| crystal | functional | Mo-I distance in the transition state (breaking bond) [Å] | magnitude of the transition state's imaginary frequency (rigid slab) [cm-1] | net Bader charge on the adsorbate in the transition state [e] | zero-point correction to the forward barrier [eV] |
|---|---|---|---|---|---|
| *MoI3 → *MoI2 + *I over Mo(321) | rev-vdW-DF2 | 4.21 | 20 | -1.15 | 0.00 |